Simulation summary

Task: estimate the r2SCAN result for a Zn atom (bonded to 4 O; 2.31 Å from the defect) at interstitial H (charge +1; as a hydroxyl; nearest metals Zn at 2.3 Å, Zn at 2.5 Å, In at 2.5 Å, In at 2.6 Å and In at 2.8 Å) in InGaZnO4 in the amorphous state (remark: not checked against measurements; a learned potential made the glass; without the cell's charged background, about 0.2 eV higher per unit of positive charge; with the core hole its sign may differ).
Answer: initial-state Zn 1s binding-energy shift (relative to its element's mean in the defect-free film) -0.31 eV and initial-state Zn 1s binding-energy shift (relative to the same atom without the defect) 0.05 eV